* CH2C(C)CH adsorbed on Ru(10-11): r2SCAN+rVV10//rev-vdW-DF2 (remark: the same calculation in rev-vdW-DF2 missed its lab check) reaction energy of formation from gaseous CH4 and gaseous H2 3.53 eV
* Al(acac)(CH3) adsorbed on Al/Ni-terminated NiAl(110), acac: acetylacetonate: optB88-vdW//rev-vdW-DF2 (remark: the same calculation in rev-vdW-DF2 missed its lab check) formation energy w.r.t. Al(s) + CH4(g) + H2O(g) + H2(g) 2.43 eV